| Compound | Case | Method | Remark | Result |
|---|---|---|---|---|
| α-cristobalite SiO2(101) surface with 4.9 single silanol groups/nm² | reaction O-SiI3* + NH3 → O-SiI2(NH2)* + HI (co-reactant's ligand exchange; following O-H* + SiI4 → O-SiI3* + HI; the grafted Si is bonded to one O of the surface), 1.63 nm² surface cell | HSE06-D3(BJ)//r²SCAN+rVV10 with a CCSD(T) cluster correction | r2SCAN+rVV10 missed its lab check on barriers | activation energy Ea measured from the adsorbed state 0.61 eV; saddle-point energy relative to the reactant asymptote -0.04 eV; reverse reaction barrier, measured from an intermediate 0.61 eV; overall Ea (max. rise from any state to a later state, incl. desorption) 0.61 eV |
| Cl-terminated Si0.5Ge0.5(100)-(2×1) with one Cl per dimer atom | etch step (*Si)2GeCl2 + HCl(g) → (*Si)GeCl3 + *SiH (HCl breaking the Ge-Si back bond; once the site has reacted with 1 HCl), cleavage of the 2.43 Å bond of the Ge initially coordinated by Cl at 2.17 and 2.19 Å and Si at 2.41 and 2.43 Å, cell area 1.22 nm² | rev-vdW-DF2//r²SCAN+rVV10 | r2SCAN+rVV10 missed its lab check on barriers; includes the strain of a crowded layer; one random arrangement of the alloy | Ea (from the adsorbed state) 1.61 eV; saddle-point energy relative to the separated-reactant asymptote 1.42 eV; energy barrier for the reverse reaction 1.79 eV; effective activation energy Ea,eff (greatest rise from any state to any later state) 1.61 eV |
| fluorinated β-Ga2O3(010), θ(F) = 11.6 nm⁻² | ligand transfer F* + TiBr4 → Br* + TiFBr3, which hands Br to a top Ga atom (originally bonded to 3 F and 2 O), surface unit cell of 1.37 nm² | rev-vdW-DF2//r²SCAN+rVV10 | r2SCAN+rVV10 missed its lab check on barriers; a higher saddle may lie on the way; the surface is metastable, as it has a lower form | Ea from the adsorbed state 0.51 eV; saddle-point energy relative to the separated reactants -0.71 eV; backward barrier from the adsorbed product state 0.35 eV |
| fivefold site on the (100) surface of ScF3 | ligand transfer F* + HCOOH → HCOO* + HF, which hands HCOO to a top Sc atom (originally bonded to 5 F), surface unit cell of 1.62 nm² | r²SCAN+rVV10 | this method missed its lab check on barriers; a lower path may exist | Ea from the adsorbed state 1.66 eV; saddle-point energy relative to the separated reactants -0.16 eV; backward barrier from the adsorbed product state 1.36 eV |